HSE06-D3(BJ)//r2SCAN+rVV10 with a CCSD(T) cluster correction gives the reaction O-H* + GeCl4 + H2O → O-GeCl3* + HCl + H2O (first ligand exchange) on α-cristobalite SiO2(101) with 4.9 single silanols per nm² (1.63 nm² cell) (remark: not checked against measurements) a co-adsorption energy of both molecules before reaction (negative if bound) of -1.25 eV, a reaction energy (from the separated reactants to the separated products) of -0.11 eV, a reaction energy (from the separated reactants to the adsorbed products, before desorption) of -0.67 eV and a desorption energy of both gaseous products of 0.56 eV.